DFT results

## Cu atom inserted into amorphous Sc2O3, EF = E_CBM − Eg/2
r²SCAN+rVV10 on r²SCAN geometries results
remark: not checked against measurements; a learned potential made the glass
most stable charge state: 1 e

## Na atom inserted into amorphous ZrSiO4, EF = E_CBM − Eg/2
DD-PBE0 on r²SCAN geometries results
remark: not checked against measurements; a learned potential made the glass
most stable charge state: 1 e

## GaAs (space group F-43m), Cr_Ga substitutional defect at a 90° Shockley partial with Ga core, Burgers vector 1/6⟨112⟩, line along ⟨110⟩, glide plane (111), core structure: glide set, with the double-period reconstruction, one defect per 16.0 Å of line
HSE06 on r²SCAN geometries results
remark: not checked against measurements
lowest-formation-energy charge state in the dislocation core, EF at midgap: 1 e
stable q (bulk site, EF − EV = Eg/2): -1 e
Fermi level above the bulk VBM at which the defect in the bulk changes between charge states +1 and 0: 0.09 eV
Fermi level above the bulk VBM at which the defect in the bulk changes between charge states 0 and -1: 0.62 eV

## an extra Zn atom in hydrogenated amorphous silicon nitride (SiN:H) with 20% H, Fermi level at mid-gap
r²SCAN results
remark: not checked against measurements; the glass is a bond-switching model; no lower charge was tried; the guest binds to a flaw of the glass in some cells
most stable charge state: 0.00 e

## Li atom inserted into amorphous Y2Si2O7, EF = E_CBM − Eg/2
r²SCAN+rVV10 on r²SCAN geometries results
remark: not checked against measurements; a learned potential made the glass
most stable charge state: 1 e

## interstitial Ca atom in hydrogenated amorphous carbon (a-C:H) containing 36 at.% H, EF = E_CBM − Eg/2
PBEsol on r²SCAN geometries results
remark: not checked against measurements; the glass is a bond-switching model; charge or spin leaves the guest in some cells
most stable charge state: 1 e

## GaN (space group P6_3mc), substitutional Fe on the Ga site at a pure-screw threading dislocation (b = c), b = [0001], u = [0001], lowest-energy core of those found, linear defect density 1/(10.4 Å)
HSE06 on r²SCAN geometries results
remark: not checked against measurements
lowest-formation-energy charge state in the dislocation core, EF at midgap: 1 e
stable q (bulk site, EF − EV = Eg/2): 0.00 e
Fermi level above the bulk VBM at which the defect at the core changes between charge states +1 and 0: 1.93 eV
Fermi level above the bulk VBM at which the defect at the core changes between charge states 0 and -1: 2.17 eV
Fermi level above the bulk VBM at which the defect in the bulk changes between charge states 0 and -1: 2.73 eV

## K atom inserted into amorphous Zn2SiO4, EF = E_CBM − Eg/2
DD-PBE0 on r²SCAN geometries results
remark: not checked against measurements; a learned potential made the glass
most stable charge state: 1 e

## Ir atom inserted into amorphous HfSiO4, EF = E_CBM − Eg/2
DD-PBE0 on r²SCAN geometries results
remark: not checked against measurements; a learned potential made the glass
most stable charge state: 1 e

## an extra Na atom in porous organosilicate glass (SiCOH) with two methyl groups to three Si, Fermi level at mid-gap
r²SCAN+rVV10 on r²SCAN geometries results
remark: not checked against measurements; the glass is a bond-switching model
most stable charge state: 1 e

## interstitial Mo atom in hydrogenated amorphous carbon (a-C:H) containing 36 at.% H, EF = E_CBM − Eg/2
PBEsol on r²SCAN geometries results
remark: not checked against measurements; the glass is a bond-switching model; no lower charge was tried; an electronic state is unsure
most stable charge state: 0.00 e

## Ge atom inserted into amorphous InGaZnO4, EF = E_CBM − Eg/2
DD-PBE0 on r²SCAN geometries results
remark: not checked against measurements; a learned potential made the glass; the cell was lower at charge +3, which isn't counted
most stable charge state: 4 e

## Cu atom inserted into amorphous GeSe2, EF = E_CBM − Eg/2
DD-PBE0 on r²SCAN geometries results
remark: not checked against measurements; a learned potential made the glass; no lower charge was tried; the guest binds to a flaw of the glass in some cells
most stable charge state: -1 e

## Ag atom inserted into amorphous Na2Si2O5, EF = E_CBM − Eg/2
PBEsol on r²SCAN geometries results
remark: not checked against measurements; a learned potential made the glass
most stable charge state: 1 e